Calculated properties

ordered Ga<sub>0.75</sub>Al<sub>0.25</sub>P (space group P-43m), vanadium dopant on an aluminum site, alloy with ordered site occupancies
functional: DD-RSH-CAM
d<sub>NN</sub>(V–P) at q = 0: 2.40 Å
V displacement from the ideal lattice site, charge state 0: 0.01 Å
d<sub>NN</sub>(V–P) at q = -1: 2.43 Å
V displacement from the ideal lattice site, charge state -1: 0.15 Å